Computed values

Q: What does r2SCAN give for a Zn_Si-In_Si pair in diamond cubic Si (net magnetization 1 μB (q = 0), 0 μB (q = -1)) (remark: depends on the cell's size)?
A: The mass-weighted displacement ΔQ between charge states 0 and -1 is 0.44 amu^½ Å and the largest atom displacement on changing charge state, 0/-1 is 0.02 Å.

Q: What does r2SCAN give for a N_i center in alpha-Al2O3 (No. 167) (net magnetization 2 μB (q = +1), 1 μB (q = 0)) (remark: the same atoms are lower as another defect)?
A: The mass-weighted displacement ΔQ between charge states +1 and 0 is 2.99 amu^½ Å and the largest atom displacement on changing charge state, +1/0 is 0.46 Å.

Q: What does HISS give for N on O's site in HfZrO4 (Pc) (on the O site with 2 Hf + 2 Zr neighbours at a mean 2.19 Å, net spin 0 μB at charge +7 and 1 μB at charge +6, in a metastable form at charge +6) (remark: it has rearranged away from the named sites; one charge is never the lowest (negative U); an unsure charge correction; a lower structure may be missing)?
A: The mass-weighted displacement ΔQ between charge states +7 and +6 is 2.56 amu^½ Å and the largest atom displacement on changing charge state, +7/+6 is 0.24 Å.